Calculated properties

crystal & symmetry & case & theory & calculated band gap [eV] & experimental value \\
\hline
4H-SiC & P63mc & +1.5% biaxial strain in the (0001) plane & GW (G0W0@PBEsol) & 3.0 & unstrained SiC (4H, P63mc): band gap 3.26 eV (300 K) \\
ordered Ga0.2Al0.8As & #44 & -0.5% uniaxial deformation along [001] & HSE06@PBE & 2.0 & - \\